First-principles data

crystal; case; method; remark; Cartesian IFC between the bonded atoms in the bond direction [eV/Å²]; contribution of the assigned motion to the band [%]
amorphous InGaZnO4 surface with 6.9 OH groups per nm²; "band of the Al-O stretch of O bonded to Al, Ga and In (mixed with the Ga-O stretch of O bonded to Al, Ga and In; the higher in wavenumber of 2 such; one mode per cell) at the reacting site after the step O-H* + O-AlMe2* → (O)2AlMe* + CH4 (earlier: AlMe3 monomer binds at O-H and loses Me as CH4), cell covering 1.2 square nanometres"; r²SCAN+rVV10; "one small patch, and a learned potential made the glass; noisy force constants; the product may have lower forms"; 11.7; 50